Computed values

HSE12s predicts that a (010)-oriented Fe9Ge surface [#12] (4.0 Å film) has a calculated band gap of 0.00 eV. MACE-MPA-0 (machine-learned potential) predicts that C2N2NbZr3 [#166] has a bulk modulus of 274 GPa.